Simulation summary

With DFT (r2SCAN), we obtain for Gd$_{7}$Rh$_{3}$ (P6$_{3}$mc) an energy of formation of -0.56 eV per atom.

Calculations on CaAgUCl$_{6}$ (P-3) with r2SCAN+rVV10 yield an energy of formation of -2.13 eV per atom.

With DFT-PBE, we obtain for MgAl$_{2}$CS$_{2}$ (P-3m1) a volume of 15.9 Å³ per atom.

Calculations on K$_{2}$FeSe$_{2}$ (Ibam) with DFT (r2SCAN) yield a density of 3.35 g/cm³, an energy above competing phases of 5 meV/atom and a cohesive energy of 3.34 eV/atom.

With DFT (r2SCAN), we obtain for Na$_{3}$AlTi$_{2}$O$_{6}$ (C2/m) (remark: the magnetic order is undecided) a net moment of 0.17 μB per atom.

With DFT (r2SCAN), we obtain for wurtzite chromium nitride (P6$_{3}$mc) an energy of formation of -0.55 eV per atom. In the lab, CrN (Fm-3m) shows a formation enthalpy of -29.8 kcal/mol, or -0.646 eV/atom (298 K).

Calculations on LiLuW2O8 (I-4) with hybrid DFT (HSE06) yield a calculated least direct gap of 5.21 eV.

Calculations on TiMnH$_{4}$ (P4/mmm) with DFT-PBEsol yield a net moment of 0.00 μB per atom.